| Formula | Case | Functional | Remark | ¹⁷O quadrupolar coupling constant C_Q [MHz] |
|---|---|---|---|---|
| a-InGaZnO4 model prepared by cooling at 3 K/ps | O atom (bonded to 1 In, 2 Ga and 1 Zn; 3.11 Å from the defect) at an O vacancy (charge 0; the missing O was bonded to 2 In and 1 Ga; nearest metals Ga at 1.5 Å, In at 1.8 Å, In at 2.4 Å, Zn at 3.2 Å and Zn at 3.2 Å) | HSE06 on r2SCAN geometries | such values missed their lab check; a learned potential made the glass | 1.36 |